Calculated properties

Ga-Zn-O in the amorphous phase (Ga:Zn at. ratio 1:5), O atom (bonded to 4 Zn; 3.32 Å from the defect) at interstitial H (charge -1; as H on metal; nearest metals Zn at 1.6 Å, Zn at 1.7 Å, Zn at 2.7 Å, Zn at 2.9 Å and Zn at 3.0 Å)
functional: DFT (r2SCAN)
remark: such values missed their lab check; a learned potential made the glass; usually not the lowest form at this charge; includes a lasting rearrangement of the glass; the sign means little, as η is near 1
nuclear quadrupole coupling constant C_Q of ¹⁷O: 2.57 MHz
EFG asymmetry parameter η: 0.93

In-Ga-Zn oxide (amorphous, 4:1:1 metal atomic ratio), O atom (bonded to 3 In; 2.99 Å from the defect) at interstitial H (charge -1; as H on metal; nearest metals Ga at 1.6 Å, In at 2.8 Å, In at 3.1 Å, In at 3.3 Å and Ga at 3.3 Å)
functional: DFT (r2SCAN)
remark: not checked against measurements; a learned potential made the glass; usually not the lowest form at this charge; without the cell's charged background, about 0.2 eV higher per unit of positive charge; with the core hole its sign may differ
initial-state O 1s binding energy relative to the average for oxygen in the defect-free film: -0.49 eV
initial-state oxygen 1s core-electron binding energy minus that of the same atom without the defect: -0.09 eV

two-step thermal ALD of Rh on Rh(211), with a (cyclopentadienyl)dicarbonylrhodium dose followed by an O₃ dose, doses: 10 Pa for 2 s then 100 Pa for 10 s, with 5 s purges
functional: a mean-field microkinetic model on rev-vdW-DF2 (worse than guessing on published processes)
remark: this model missed its lab check; every site acts as a step edge in the model; the precursor already loosens a ligand as it lands; the model has no sink for the precursor's carbon, so any that stays limits growth; no sign that the precursor is stable; crowding rests on a rough rule; saturation is unsure, as dense layers rebuild the surface; the precursor may go on decomposing, so the real window may end far lower; the film may be impure
ALD window upper limit (scan range 50–400 °C): 400 °C

hydroxylated α-Al2O3(0001), with 15.3 bridging OH per nm², O atom (in CH3AlClO3; bonded to 2 O; accepting an H bond from O) of the adsorbed product of the step O-AlMeCl* + O3 → O-AlCl(OOOMe)* (earlier: AlMe2Cl monomer binds at O-H and loses Me as CH4), coverage 0.73 per nm²
functional: r2SCAN ΔSCF on r2SCAN+rVV10 geometries
remark: its lab check passed, but had no case like this; the product may have lower forms
O 1s initial-state shift vs. the substrate line: 4.43 eV

amorphous HfO2 on amorphous InGaZn4O7, O atom (bonded to 1 O at 1.44 Å, 1 In at 2.13 Å and 1 Hf at 2.34 Å; bonded to the added In; 1.3 Å into the amorphous HfO2 from the interface) at In on Hf's site (charge +1; 0.6 Å into the amorphous HfO2 from the interface) in a stack
functional: HSE06 ΔSCF
remark: atoms' shifts narrowly missed their lab check; one small model of the interface; includes a wider rearrangement of the stack
O 1s BE shift (reference: mean peak position inside the amorphous HfO₂, defect absent): 2.48 eV

anatase TiO2 (space group I41/amd), Ni on Ti's site, net spin 1 μB at charge +1 and 0 μB at charge 0
functional: DD-r2SCAN
remark: the same atoms are lower as another defect; the host itself traps this carrier about as well
(+/0) thermodynamic transition level above the valence band edge: 1.03 eV
(+/0) thermodynamic transition level below the conduction band edge: 2.94 eV

HCOOH(a) → COOH(a) + H(a) on Ru(0001) precovered with 1.3 hexafluoroacetylacetonato ligands/nm², 1.59 nm² cell, hfac: hexafluoroacetylacetonate
functional: harmonic transition-state theory on RPBE//rev-vdW-DF2
remark: an adsorbed state may be short-lived
base-10 logarithm of the forward reaction rate constant in s⁻¹ at 200 °C: 7.0
base-10 logarithm of the forward reaction rate constant in s⁻¹ at 300 °C: 8.0
base-10 logarithm of the forward reaction rate constant in s⁻¹ at 400 °C: 8.7

amorphous HfO2 on amorphous Al2O3, O vacancy (charge +2; 5.1 Å into the amorphous Al2O3 from the interface; nearest its centre are O at 1.5 Å, Al at 1.9 Å and Al at 2.1 Å) in a stack
functional: PBEsol on HSE06 geometries
remark: atoms' shifts narrowly missed their lab check; one small model of the interface; includes a wider rearrangement of the stack
initial-state contribution to the defect-induced O 1s binding-energy shift of an atom 1.5 Å from the defect's center: 1.51 eV
initial-state contribution to the defect-induced Al 2p binding-energy shift of an atom 1.9 Å from the defect's center: 0.75 eV
initial-state contribution to the defect-induced Al 2p binding-energy shift of an atom 2.1 Å from the defect's center: 1.00 eV
initial-state contribution to the defect-induced O 1s binding-energy shift of an atom 2.4 Å from the defect's center: 1.26 eV
defect-induced initial-state O 1s binding-energy shift for one atom 2.5 Å from the defect center (lower-valued of 2 site types at that distance): 0.56 eV
initial-state O 1s core-level shift (CLS) in binding energy due to the defect for a single atom at 2.5 Å from its centre (higher in value of 2 inequivalent sites there): 1.52 eV

Ga-Zn-O in the amorphous phase (Ga:Zn at. ratio 1:2), O atom (bonded to 2 Ga and 1 Zn; 2.81 Å from the defect) at an O vacancy (charge +2; the missing O was bonded to 1 Ga and 3 Zn; nearest metals Zn at 2.5 Å, Zn at 2.7 Å, Zn at 2.8 Å, Zn at 2.9 Å and Ga at 3.0 Å)
functional: DFT (r2SCAN)
remark: such values missed their lab check; a learned potential made the glass; includes a lasting rearrangement of the glass; the sign means little, as η is near 1
nuclear quadrupole coupling constant C_Q of ¹⁷O: 4.70 MHz
EFG asymmetry parameter η: 0.99

adsorbed I atom on Co/Si-terminated CoSi(100) in the presence of preadsorbed Si (13.7 atoms nm⁻²), simulation cell of 1.17 nm² in the surface plane
functional: RPBE//rev-vdW-DF2
remark: the same calculation in rev-vdW-DF2 missed its lab check on clean surfaces
adsorption energy E_ads (negative = bound): -2.34 eV
change in E_ads with respect to the pristine surface (positive = less strongly bound): -0.15 eV

tetragonal (P42/nmc) ZrO₂:Sc,H with Sc at a cation-site fraction of 6.25% and H at an anion-site fraction of 3.12%, unstressed, disorder represented by a single Zr₃₀Sc₂O₆₂H₂ quasirandom cell
functional: r2SCAN+rVV10
effective coordination of H atoms: 2.5
average bond length of H: 2.128 Å

HfO₄Zr (space group Pc), hydrogen interstitial complexed with hafnium-site scandium, M_tot = 1 μ_B at q = +1, M_tot = 0 μ_B at q = 0, metastable state at q = +1
functional: DFT (r2SCAN)
remark: one charge would lose its carrier to a band; from an extrapolated curve; such values missed their lab check
ΔE_rel at q = +1, initial geometry q = 0: 0.75 eV
mean number of phonons emitted (Huang–Rhys factor) on relaxing in charge state +1 from the charge 0 geometry: 22

Co (space group Fm-3m), P trapped at a vacancy, ferromagnetic, P next to 12 Co
functional: RPBE
Bader charge on P: -0.55 e
QTAIM atomic basin volume of P: 14.1 Å3
P site moment, m(P): 0.00 μB
total magnetic moment difference M_defect − M_perfect: -3.8 μB

bare p(2×2) reconstruction of Ge(100), dimers buckled, reaction Ta(NMe2)5 → Ta(NMe2)4* + NMe2* (dissociative adsorption), 1.28 nm² slab cell
functional: RPBE//r2SCAN+rVV10
remark: r2SCAN+rVV10 missed its lab check on barriers
activation barrier relative to the adsorbed state: 0.46 eV
transition state energy with respect to the isolated reactants: 1.43 eV
activation energy of the reverse reaction: 0.99 eV
overall kinetic barrier (largest cumulative energy climb between any state and a later one): 1.43 eV

the reaction Si2H6* → 2 SiH3* on Ni-terminated δ-Ni2Si(100) (axes b < a < c) precovered with 5.7 Cl per nm², 1.05 nm² cell
functional: r2SCAN+rVV10//rev-vdW-DF2
remark: the same calculation in rev-vdW-DF2 missed its lab check on clean surfaces' barriers; the layer rearranges into a higher form than its reference, and a lower one may exist; it may split as it lands; a lower path, on which other bonds change too, may exist
activation energy (Ea) relative to the adsorbed reactant state: 0.90 eV

O vacancy occupied by two H in amorphous In-Ga-Zn oxide with In:Ga:Zn = 1:3:6
functional: DD-PBE0
remark: a learned potential made the glass; not checked against measurements; a larger cell would probably lower r2SCAN's barrier at some sites
SD across sites of the minimum activation barrier for one-step recombination of two metal-bound H into H₂ (charge state 0): 0.37 eV

Pb on Te's site in free-standing monolayer 2H-MoTe2
functional: hybrid DFT (HSE06)
remark: the defect holds the carrier little better than the perfect sheet does; such values missed their lab check
(−/2−) thermodynamic transition level above the valence band edge: 1.72 eV
(−/2−) thermodynamic transition level below the conduction band edge: -0.15 eV
Fermi-level position of the -1/-2 charge-state transition, with the vacuum level as zero: -3.50 eV

Ni (space group Fm3̄m), B step (close-packed, with a triangular microfacet) on the (111) surface, no reconstruction, monolayer-high
functional: DFT (PBEsol)
remark: not checked against measurements; fitted to a few narrow terraces
step-step repulsion strength A (energy per length A/w² at step spacing w): 108 meV Å

WOI₃(ads) → WI₃(ads) + O(ads) on the W(110) surface
functional: harmonic transition-state theory on RPBE//rev-vdW-DF2
remark: further bonds break past the saddle
base-10 logarithm of the forward reaction rate constant in s⁻¹ at 200 °C: 9.8
base-10 logarithm of the forward reaction rate constant in s⁻¹ at 300 °C: 10.3
base-10 logarithm of the forward reaction rate constant in s⁻¹ at 400 °C: 10.7

the aqueous cleavage of the In-O bond of InCl2(H2O)-OIn(OH)2(H2O) (a cluster model of In2O3) by acid hydrolysis with H3O⁺, 3 further explicit waters, etchant at 1 mol/L, hydrolysis
functional: r2SCAN-D4/SMD//B3LYP-D4
remark: this method missed its lab check; the metal has fewer neighbors than in many solids, so may react far more easily than its film; the metal may hold too few waters; ωB97M-V's barriers on metals are below measured ones; forms with a further bridge, which can be much lower, were left out
activation free energy at 25 °C (largest rise from the reactants or any earlier minimum): 34.4 kJ/mol
log10 of the Eyring rate constant per bond (s⁻¹) at 25 °C and 1 M etchant: 6.8

SiH₃SiHSiH₃ on Si-terminated NbSi₂(101̄2) with 16.3 F atoms per nm² preadsorbed, simulation cell of 1.53 nm² in the surface plane
functional: rev-vdW-DF2
remark: the surface itself rearranges; the layer rearranges into a lower form than its reference; the layer has a lower arrangement that the search missed; may include a further rebuilding of the surface
shortest Si-Si bond length at the adsorbate/surface interface: 2.37 Å
maximum Si-H bond length within the adsorbate: 1.50 Å
longest intra-adsorbate Si-Si bond length: 2.36 Å

GaN, gallium vacancy defect complexed with gallium-site iron, N↑ − N↓ equivalent to 2 μB at q = 0 and 3 μB at q = -1
functional: hybrid DFT (HSE06)
remark: the spin is unsure; may be a broken-symmetry spin state; such energies were too low in their lab check
vertical photoluminescence energy for electron capture at charge 0: 1.31 eV
optical ionization energy (vertical) for electron detrapping from charge -1: 2.26 eV
Eem for hole capture at q = -1 (vertical, if radiative): 0.95 eV
E_opt (vertical), hole photoionization to the valence band from charge 0: 1.90 eV

a 3-layer stack of BN in Ab Bc Ca stacking, sites lettered from the bottom, anions in capitals
functional: optB86b-vdW
remark: not checked against measurements; this method probably binds layers somewhat too strongly
interlayer binding energy per van der Waals gap: 24.95 meV/Å^2

Q³ α-cristobalite SiO₂(101) surface (4.9 SiOH nm⁻²), band of the Si-O stretch of OH bonded to Si (mixed with the bend of OH bonded to Si; motion of the slab's own bonds; the higher in wavenumber of 2 such; one mode per cell) at the reacting site before the step O-SiMe3* + SiH2(NEt2)2 → O-SiH2(NEt2)* + SiMe3(NEt2) (earlier: SiMe3(NMe2) binds at O-H and loses NMe2 as HNMe2), lateral cell size 1.6 nm²
functional: DFT (PBEsol)
remark: such values missed their lab check in r2SCAN+rVV10
harmonic frequency: 928 cm⁻¹